| Crystal | Space group | Functional | Result |
|---|---|---|---|
| ZnAu4Pd3 | #12 | r²SCAN | reflectivity for light of wavelength 450 nm 56 %; reflectivity for light of wavelength 550 nm 64 %; reflectivity for light of wavelength 633 nm 67 %; reflectivity for light of wavelength 650 nm 68 % |
| AgGa | Pmmn | r²SCAN | imaginary part of the dielectric constant due to interband transitions at 0.5 eV 55; imaginary part of the dielectric constant due to interband transitions at 0.75 eV 60; imaginary part of the dielectric constant due to interband transitions at 1 eV 64; imaginary part of the dielectric constant due to interband transitions at 1.25 eV 58; imaginary part of the dielectric constant due to interband transitions at 1.5 eV 47; imaginary part of the dielectric constant due to interband transitions at 2 eV 20 |
| C6H22N4O16P4Zn4 | #2 | r²SCAN+rVV10 | hole effective mass m_h* at 15° from [010] 7.0 m_e; hole effective mass along a direction 16° from [011] 15 m_e |
| GaNi14Co | #38 | r²SCAN | Co 3d orbital occupancy per atom 7.8; normalized first moment of the occupied Co 3d projected density of states about E_F -2.68 eV; Ni 3d orbital occupancy per atom 8.8; normalized first moment of the occupied Ni 3d projected density of states about E_F -2.30 eV; Ga 4s orbital occupancy per atom 1.3; normalized first moment of the occupied Ga 4s projected density of states about E_F -8.09 eV |
| Ti8VSn2 | Immm | r²SCAN | net magnetization 0.00 μ_B/atom |
| TcK2Br6 | #225 | r²SCAN+rVV10 | NN Tc–Br separation 2.51 Å; NN K–Br separation 3.64 Å |
| MnCaOSe | #36 | r²SCAN | CBM effective mass 0.73 m_e |
| Fe4MnSiB2 | #140 | r²SCAN | ρλ product along the least favorable axis 13.7 ×10⁻¹⁶ Ω m²; charge-current spin polarization P_j 30 % |
| CaEu2B10O19 | C2 | r²SCAN | net magnetization 0.38 μ_B/atom |
| NbNa2FrO4 | #121 | r²SCAN | enthalpy of formation -2.34 eV per atom |
| fresnoite-type Na2VO8P2 | - | r²SCAN+U | size of the V NMR quadrupolar coupling C_Q 11.6 MHz; highest-frequency V NQR line 2.48 MHz; V_zz at the P nucleus 5.94 ×10²¹ V/m²; EFG asymmetry parameter η at the P site 0.62 |
| La2SrSe4 | #63 | r²SCAN+rVV10 | NN La–Se separation 2.91 Å; NN Sr–Se separation 3.04 Å |
| Ru3TmB2 | #191 | r²SCAN | D(E_F) 0.59 per eV per atom |
| CsRbIn2I8 | R-3 | r²SCAN+rVV10 | V_zz at the Cs nucleus -3.28 ×10²¹ V/m²; EFG asymmetry parameter η at the Cs site 0.00; size of the Cs NMR quadrupolar coupling C_Q 0.272 MHz; highest-frequency Cs NQR line 0.058 MHz; V_zz at the Rb nucleus 0.065 ×10²¹ V/m²; EFG asymmetry parameter η at the Rb site 0.00 |
| PbFe2O7B2 | #155 | r²SCAN+U | net magnetization 0.00 μ_B/atom |
| RhBaAs | #198 | r²SCAN+rVV10 | bulk modulus B 80 GPa |
| SeS | P212121 | r²SCAN+rVV10 shifted to the HSE06 gap | static refractive index n(0) 2.60; high-frequency dielectric constant 6.78; refractive index n (λ = 589 nm) 2.91; birefringence in the long-wavelength limit 0.275; birefringence at 589 nm 0.377; direct absorption edge (α = 1 μm⁻¹) 2.31 eV |
| AuAgSr2O4 | #12 | r²SCAN | elastic modulus c11 141 GPa; elastic modulus c12 84.7 GPa; elastic modulus c13 73.0 GPa; elastic modulus c22 169 GPa; elastic modulus c23 48.8 GPa; elastic modulus c33 125 GPa |
| ordered NiGa0.5Al0.5 | #123 | r²SCAN | mean imaginary part of the interband dielectric function from 800 to 2500 nm 3.9 |
| Sn4Pd3NiBa2 | #115 | r²SCAN | atomic volume 24.1 Å³ per atom |
| Ga2MnTi2 | #127 | r²SCAN | imaginary part of the dielectric constant due to interband transitions at 0.5 eV 44; imaginary part of the dielectric constant due to interband transitions at 0.75 eV 33; imaginary part of the dielectric constant due to interband transitions at 1 eV 29; imaginary part of the dielectric constant due to interband transitions at 1.25 eV 26; imaginary part of the dielectric constant due to interband transitions at 1.5 eV 22; imaginary part of the dielectric constant due to interband transitions at 2 eV 23 |
| RhNiMg2 | #225 | r²SCAN | imaginary part of the dielectric constant due to interband transitions at 3 eV 6.5; imaginary part of the dielectric constant due to interband transitions at 5 eV 4.6 |
| Au2CuMn | #123 | r²SCAN | real permittivity ε′ at 633 nm -6.9; Im(ε) at 633 nm 7.9 |
| ZnTlP3O9 | #57 | r²SCAN shifted to the HSE06 gap | direct absorption edge (α = 1 μm⁻¹) 5.72 eV; theoretical absorption onset relative to the band gap 0.02 eV; direct absorption edge (α = 10 μm⁻¹) 6.18 eV; 589 nm absorption coefficient due to k-conserving transitions 0.00 per μm; ideal solar cell efficiency η (thickness L = 0.5 μm, direct absorption) 0.0 % |
| AlIn4Zn3Sr2 | #115 | r²SCAN | size of the Al NMR quadrupolar coupling C_Q 5.38 MHz; highest-frequency Al NQR line 1.61 MHz |
| In5ZrSc4 | #123 | r²SCAN | reflectivity for light of wavelength 450 nm 49 %; reflectivity for light of wavelength 550 nm 47 %; reflectivity for light of wavelength 633 nm 48 %; reflectivity for light of wavelength 650 nm 48 % |
| Nb3ICl7 | P3m1 | r²SCAN+rVV10 | elastic modulus c11 99.7 GPa; elastic modulus c12 25.5 GPa; elastic modulus c13 3.0 GPa; elastic modulus c33 21.1 GPa; elastic modulus c44 3.2 GPa; elastic modulus c14 -0.2 GPa |
| AuIr2Ba6 | #162 | r²SCAN | imaginary part of the dielectric constant due to interband transitions at 0.5 eV 27; imaginary part of the dielectric constant due to interband transitions at 0.75 eV 14; imaginary part of the dielectric constant due to interband transitions at 1 eV 14; imaginary part of the dielectric constant due to interband transitions at 1.25 eV 13; imaginary part of the dielectric constant due to interband transitions at 1.5 eV 11; imaginary part of the dielectric constant due to interband transitions at 2 eV 8.4 |
| TiScNa2S4 | #10 | r²SCAN shifted to the HSE06 gap | refractive index at 589 nm for light polarized nearly perpendicular to the ab plane 2.11; index of refraction at 4° to the a-axis for a wavelength of 589 nm 2.76; refractive index n along [010] at λ = 589 nm 4.34 |
| half-Heusler SnPdHf | - | r²SCAN + SOC | SOC-corrected r2SCAN band gap 0.47 eV |
| PtIrLa3 | #12 | r²SCAN | elastic modulus c11 64.9 GPa; elastic modulus c12 44.2 GPa; elastic modulus c13 41.3 GPa; elastic modulus c22 92.7 GPa; elastic modulus c23 50.6 GPa; elastic modulus c33 83.9 GPa |
| ScMg2LiS4 | #10 | r²SCAN | electron mass parallel to the b-axis 0.41 m_e; [101]-direction electron mass 0.54 m_e; [10−1]-direction electron mass 8.5 m_e |